First-principles data

CaMo₅O₈ in P2₁/c by DFT-r2SCAN → density 6.70 g/cm³, energy above the convex hull of competing phases -53 meV/atom, cohesive energy 5.92 eV per atom
Ca2Sn3O8 in P63mc by DFT-r2SCAN → density 5.08 g/cm³, energy above the convex hull of competing phases 81 meV/atom, cohesive energy 5.09 eV per atom
YMg4Pd in Cmcm by DFT-r2SCAN → density 3.58 g/cm³, energy above the convex hull of competing phases 32 meV/atom, cohesive energy 2.85 eV per atom, density of states at the Fermi level 0.56 per eV per atom
Ti5Al2Sn in I4/mmm by DFT-r2SCAN → density 4.99 g/cm³, energy above the convex hull of competing phases 9 meV/atom, density of states at the Fermi level 0.67 per eV per atom
SbSe₂ in C2/m by DFT-r2SCAN → density 5.35 g/cm³, energy above the convex hull of competing phases 0 meV/atom, cohesive energy 2.77 eV per atom
ScV₂O₆ in P2₁/c by r2SCAN+U → density 4.35 g/cm³, energy above the convex hull of competing phases 31 meV/atom
Ca₂Al₂Sn₂O₉ in Pbcn by DFT-r2SCAN → density 4.64 g/cm³, energy above the convex hull of competing phases -18 meV/atom, cohesive energy 5.68 eV per atom
CsBe₄P₃ in P4/mmm by r2SCAN+rVV10 → density 3.22 g/cm³, energy above the convex hull of competing phases -36 meV/atom, cohesive energy 3.84 eV per atom
ScPt₈P₂ in C2/m by DFT-r2SCAN → density 15.68 g/cm³, energy above the convex hull of competing phases 96 meV/atom, cohesive energy 5.72 eV per atom, density of states at the Fermi level 0.35 per eV per atom
ordered Cs₁.₅Na₀.₅S in Ibam by r2SCAN+rVV10 → density 3.73 g/cm³, energy above the convex hull of competing phases 53 meV/atom, cohesive energy 2.85 eV per atom
SbNS₂F₆ in C2/m by rev-vdW-DF2 → density 3.08 g/cm³, energy above the convex hull of competing phases 63 meV/atom
Sc₃MgRu₂ in P4/mmm by DFT-r2SCAN → density 5.29 g/cm³, energy above the convex hull of competing phases -7 meV/atom, cohesive energy 4.89 eV per atom, density of states at the Fermi level 0.60 per eV per atom
TaTe₅ in Cmcm by optB86b-vdW → density 7.39 g/cm³, energy above the convex hull of competing phases 62 meV/atom, density of states at the Fermi level 0.51 per eV per atom
LaGaSn in P3m1 by r2SCAN+rVV10 → density 6.77 g/cm³, energy above the convex hull of competing phases -21 meV/atom, cohesive energy 4.38 eV per atom, density of states at the Fermi level 0.04 per eV per atom
CaSe₂ in I4/mcm by DFT-r2SCAN → density 4.46 g/cm³, cohesive energy 3.87 eV per atom
CaMn₃Al₉ in C2/m by DFT-r2SCAN → density 3.58 g/cm³, energy above the convex hull of competing phases 3 meV/atom, cohesive energy 3.67 eV per atom, density of states at the Fermi level 0.39 per eV per atom
Li₈PdO₆ in R3̄ by DFT-r2SCAN → density 3.43 g/cm³, energy above the convex hull of competing phases 4 meV/atom, cohesive energy 4.00 eV per atom
Ti₃Ta₂C₄ in C2/m by DFT-r2SCAN → density 8.78 g/cm³, energy above the convex hull of competing phases 8 meV/atom, cohesive energy 7.63 eV per atom, density of states at the Fermi level 0.26 per eV per atom
K₂BaMg₂Pb₅ in Immm by DFT-r2SCAN → density 6.20 g/cm³, energy above the convex hull of competing phases 117 meV/atom, cohesive energy 2.42 eV per atom, density of states at the Fermi level 0.30 per eV per atom
CaIn₂ in P6₃/mmc by optB86b-vdW → density 5.61 g/cm³, energy above the convex hull of competing phases -63 meV/atom, density of states at the Fermi level 0.17 per eV per atom
ordered Ga₀.₇₅Al₀.₂₅P in I4̄2m by DFT-r2SCAN → density 3.68 g/cm³, energy above the convex hull of competing phases 3 meV/atom, cohesive energy 3.79 eV per atom
Ba3Sr5MnTi7O24 in Cm by r2SCAN+U → density 5.54 g/cm³, energy above the convex hull of competing phases 14 meV/atom
Hf₂CSb in P6₃/mmc by DFT-r2SCAN → density 11.77 g/cm³, energy above the convex hull of competing phases 23 meV/atom, cohesive energy 6.59 eV per atom, density of states at the Fermi level 0.43 per eV per atom
Ti₃W in Fm3̄m by DFT-r2SCAN → density 8.23 g/cm³, energy above the convex hull of competing phases 81 meV/atom, cohesive energy 5.45 eV per atom, density of states at the Fermi level 1.38 per eV per atom